First-principles data

Crystal & Space group & Functional & Remark & Debye temperature from elastic constants [K] \\
\hline
CuAl2AsS2 & No. 119 & PBEsol & - & 388.0 \\
GaAl2P2Sb & No. 44 & PET-OMat-S (machine-learned potential) & - & 370.4 \\
Fe3RuPt4 & No. 139 & MACE-MPA-0 (machine-learned potential) & not the ground state & 368.8 \\
TaMo2Cu6Al3 & No. 65 & EAM (force field) & doubtful: it relaxed to a cell whose proportions differ from the given one's by over 8% & 291.2 \\
Ti4SiGe3Te4 & No. 121 & MACE-MPA-0 (machine-learned potential) & - & 391.7 \\
CsBa2O6At & No. 148 & PBEsol & - & 205.1 \\
NaCd2InSe4 & No. 121 & PBEsol & - & 162.4 \\
Nb2Pt3 & No. 71 & PBEsol & - & 353.7 \\
Ti5Co & No. 65 & PBEsol & - & 389.9 \\
CrAgSe4 & No. 10 & MACE-MPA-0 (machine-learned potential) & - & 210.9 \\
CaRuAl2 & No. 123 & HSE06 & - & 495.2 \\
In2Al2As3Sb & No. 8 & SevenNet-l3i5 (machine-learned potential) & - & 241.8 \\
BaHfBi2 & No. 166 & HSE06 & - & 175.8 \\
NbTa3Ru2 & No. 38 & SevenNet-l3i5 (machine-learned potential) & - & 198.3 \\
Ba2AlTe4 & No. 11 & PBEsol & - & 165.2 \\
BaSrCa2O4 & P4/mmm & SevenNet-0 (machine-learned potential) & - & 426.4 \\
WSi3C4 & No. 38 & GFN1-xTB (tight binding) & - & 599.0 \\
MoPd3 & No. 194 & PBEsol & - & 384.8 \\
HfTiMnNi & No. 99 & HSE06 & - & 385.1 \\
SrMgTi2O6 & No. 225 & rigid-ion Morse (force field) & - & 700.2 \\
NbPdZn2 & No. 123 & HSE06 & - & 317.0 \\
NbVMo2 & F-43m & PBEsol & - & 405.9 \\
Ag3TaSSe3 & No. 160 & PBEsol & - & 162.1 \\
ScAgIn & No. 38 & PET-OMat-S (machine-learned potential) & - & 261.6 \\
Ca2SeF2 & No. 139 & LDA & - & 385.7 \\
ZrTi2Pd3Si3 & No. 156 & PBEsol & - & 401.4 \\
CuAuAg4 & No. 12 & PBEsol & - & 219.3 \\
Ti3Al5 & No. 42 & PBEsol & - & 421.6 \\
Cs2SnCl4I2 & No. 139 & PBEsol & - & 115.4 \\
YInSbAsO8 & No. 119 & PBEsol & - & 432.0 \\
HfTiVSi6 & No. 8 & PBEsol & - & 582.2 \\
Si3CO8 & C2 & PBEsol & - & 461.8 \\